Calculations on scandium zinc thallium carbide (ScZnTlC2) (space group P-4m2) (P = 20 GPa) with MACE-MPA-0 (machine-learned potential) yield a V/N of 14.0 Å3/atom.

With DFT-PBE, we obtain for calcium nickel sulfide (CaNi4S8) (space group R-3m) (remark: not the ground state) a V/N of 20.2 Å3/atom.

With PET-OMat-S (machine-learned potential), we obtain for Li4HfCO6 (space group C2) (P = 16 GPa) a V/N of 9.1 Å3/atom.

Calculations on neodymium aluminum silicide (NdAlSi) (space group I41md) ((001)-plane biaxial strain: +1.5%) with PET-OMat-S (machine-learned potential) yield a V/N of 22.2 Å3/atom.